| Compound | Case | Functional | Remark | Result |
|---|---|---|---|---|
| Cl-covered Si(001)-2×1 | reaction H(g) + Cl* → HCl(g) (abstraction by a radical) at a surface Ge atom next to Si, lateral cell area of 2.36 nm² | HSE06-D3(BJ)//r²SCAN+rVV10 | r2SCAN+rVV10 missed its lab check on barriers | activation energy from the adsorbed state 0.15 eV; relative energy of the transition state (zero = separated reactants) 0.13 eV; activation energy of the reverse reaction starting from the adsorbed products 1.12 eV; overall barrier height, largest energy difference between any state and a later, higher one, counting desorption 0.16 eV |
| methylated a-SiO2 (SiOCH model) with 2.8 Si-CH3 and 1.4 OH per nm² | reaction Ru(acac)2(CO)2 → Ru(acac)2(CO)* + CO (Ru(acac)2(CO)2 = bis(acetylacetonato)dicarbonylruthenium), slab cell with a surface area of 1.45 nm² | optB88-vdW//r²SCAN+rVV10 | r2SCAN+rVV10 missed its lab check on barriers; one patch of a glass that a learned potential made; the slab may have a lower form | activation barrier from the adsorbed state 1.76 eV; ΔETS (vs. separated reactants) 0.40 eV |
| amorphous Al2O3 with 7.2 OH per nm² | reaction O-H* + Mo(NtBu)2(NMe2)2 → O-Mo(NtBu)2(NMe2)* + HNMe2 (Mo(NtBu)2(NMe2)2 = bis(tert-butylimido)bis(dimethylamido)molybdenum) at a full inhibitor layer of acetylacetone (enol) (bound by Hacac + OH* → C5H7O2* + H2O; 3.6 per nm²), less one molecule per cell,, 1.11 nm² cell | rev-vdW-DF2//r²SCAN+rVV10 | not checked against measurements; a lower path may exist; crowded by its periodic images; one patch of a glass that a learned potential made; the slab has a lower form | activation barrier from the adsorbed state 2.05 eV |
| otherwise H-covered 4H-SiC(11-20) | reaction SiHCl(g) → SiHCl* (addition to dangling bonds; the Si atom bridges the two sites) at two bonded surface atoms (bare Si and bare C), 1.07 nm² cell | r²SCAN+rVV10 | this method missed its lab check on barriers; no saddle was found | reaction barrier referenced to the starting point of the path 0.00 eV |
| bare Ru(0001) surface | reaction MeSH → SMe* + H* (by S-H scission; MeSH = methanethiol), slab cell with a surface area of 1.01 nm² | optB88-vdW//r²SCAN+rVV10 | r2SCAN+rVV10 missed its lab check on barriers | activation barrier from the adsorbed state 0.22 eV; ΔETS (vs. separated reactants) -1.25 eV |
| Si(100)-(2×1) slab fully F-capped at the dimers, one F per dimer atom | etch step F2(g) → F (on a further Si) + F (on a further Si and a further Si), with the surface's Si-Si parted (the first reaction of F2 near the Si-Si back bond of (*Si)SiF3; once the site has reacted with 2 F2), A = 1.18 nm² per surface cell | rev-vdW-DF2//r²SCAN+rVV10 | r2SCAN+rVV10 missed its lab check on barriers; a lower path may exist; another bond may react more easily; the saddle may be that of another motion | activation energy from the adsorbed state 0.13 eV; apparent activation barrier relative to the separated reactants 0.03 eV; reverse barrier 5.56 eV; overall barrier (largest rise from any state to a later one) 0.13 eV |
| a-Si3N4 with an areal density of 4.3 per nm² for NH2 and 4.3 per nm² for NH | reaction N-H* + Hf(NEtMe)4 → N-Hf(NEtMe)3* + HNEtMe (Hf(NEtMe)4 = tetrakis(ethylmethylamido)hafnium) at a full inhibitor layer of acetylacetone (enol) (bound by Hacac + NH2* → C5H7O2* + NH3; 3.4 per nm²), less one molecule per cell,, slab cell with a surface area of 1.16 nm² | ωB97M-V//r²SCAN+rVV10 | not checked against measurements; crowded by its periodic images; from a constrained structure, not a true saddle; its edge-sharing tetrahedra may be unusually reactive; one patch of a glass that a learned potential made; the slab has a lower form | activation barrier from the adsorbed state 2.43 eV |
| otherwise H-covered Ge(001) with a (2×1) reconstruction | reaction Br* + H* → HBr(g) (recombinative desorption) at neighbouring atoms of two dimers in one row (Ge-Br and Ge-H), lateral cell area of 2.56 nm² | RPBE//r²SCAN+rVV10 | r2SCAN+rVV10 missed its lab check on barriers; no saddle was found | energy barrier 1.81 eV |
| amorphous Ta2O5 with 4.7 OH per square nanometre, following O-H* + MoO2Cl2 → O-MoO2Cl* + HCl | reaction MoO2Cl* + H2 → MoHO2* + HCl, slab cell with a surface area of 1.27 nm² | rev-vdW-DF2//r²SCAN+rVV10 | not checked against measurements; one patch of a glass that a learned potential made; the precursor's own reaction is doubtful; the reference surface relaxed to a lower form; the slab has a lower form | activation barrier from the adsorbed state 1.43 eV; ΔETS (vs. separated reactants) 1.35 eV; reaction energy with the products still adsorbed, referenced to the separated reactants 1.09 eV; reaction energy to the fully separated products, referenced to the separated reactants 1.45 eV; energy required to desorb the gaseous product 0.36 eV |
| bare TiN(100) | reaction Ru(chd)(CO)3 → Ru(chd)(CO)2* + CO* (Ru(chd)(CO)3 = tricarbonyl(1,3-cyclohexadiene)ruthenium) at a full inhibitor layer of butanal (bound by butanal → C4H7O* + ½ H2; 5.6 per nm²), 1.78 nm² cell | rev-vdW-DF2//r²SCAN+rVV10 | not checked against measurements; a structure isn't fully relaxed; from a constrained structure, not a true saddle; its electronic state is in doubt | activation barrier from the adsorbed state 5.64 eV |
| hydroxylated monoclinic HfO2(-111) with terminal OH, bridging OH and H2O densities of 2.3, 2.3 and 2.3 nm⁻², respectively | etch step *Hf + *OH + HF(g) → *Hf-F + H2O(g) (HF turning OH into H2O), A = 1.31 nm² per surface cell | r²SCAN+rVV10 | not checked against measurements | activation energy from the adsorbed state 0.09 eV; apparent activation barrier relative to the separated reactants -0.72 eV; Ea,rev (from the adsorbed products) 0.80 eV |
| otherwise H-covered Ge(001) with a (2×1) reconstruction | reaction SiH4(g) → SiH3* + H* (dissociative adsorption; SiH3 goes to the Ge atom and H to the Sn atom) at the two atoms of one dimer (bare Ge and bare Sn), lateral cell area of 2.56 nm² | HSE06-D3(BJ)//r²SCAN+rVV10 with a ωB97M-V cluster correction | r2SCAN+rVV10 missed its lab check on barriers | activation energy from the adsorbed state 1.74 eV; relative energy of the transition state (zero = separated reactants) 1.37 eV; reverse barrier 2.82 eV; overall energy barrier (largest rise from any state to a later one) 1.74 eV |
| bare W(110) surface | reaction [S]* + Hf(NEtMe)4 → NEtMe* + [S]Hf(NEtMe)3* (Hf(NEtMe)4 = tetrakis(ethylmethylamido)hafnium) at a full inhibitor layer of butanethiol (bound by BuSH → C4H9* + S* + ½ H2; 2.7 per nm²), slab cell with a surface area of 1.48 nm² | optB88-vdW//r²SCAN+rVV10 | not checked against measurements; an unconfirmed saddle; its electronic state is in doubt | activation barrier from the adsorbed state 1.47 eV |